DFT results

Calculations on Mg4SnGeSi2O12 in P1, #1 (+1% (100) biaxial strain) with PBEsol yield a cell volume per atom of 12 Å^3/atom.